* InAlO3 in Pm-3m: r²SCAN ΔE_f -2.14 eV atom⁻¹
* GaYP2 in P3m1: MACE-MPA-0 (machine-learned potential) ΔE_f -0.63 eV atom⁻¹
* Hf2WSiO8 in R3m: r²SCAN ΔE_f -2.79 eV atom⁻¹
* Ga4AlSbAs4 in I-4m2: GGA-PBEsol ΔE_f -0.28 eV atom⁻¹